{"compound": "scandium aluminate", "space_group": "R-3", "method": "DFT (r2SCAN)", "enthalpy of formation [eV/atom]": -3.51}
{"compound": "AlB2-type titanium diboride", "space_group": "P6/mmm", "method": "DFT (r2SCAN)", "integrated solar absorptance A_sol of an optically flat surface [%]": 42, "localized surface plasmon resonance quality factor −ε_1/ε_2 at 633 nm": 0.00, "reflectivity at 633 nm [%]": 57, "visible light transmission (VLT) at 10 nm film thickness [%]": 21}